{"formula": "GB diffusion of Si in bcc Mo (along the Σ5(310)[001] STGB)", "xc": "DFT (PBEsol)", "remark": "the same calculation in r2SCAN missed its lab check", "Si interstitial(cy) migration barrier along [001] [eV]": 1.55, "Si interstitial(cy) migration barrier along [1-30] [eV]": 1.55}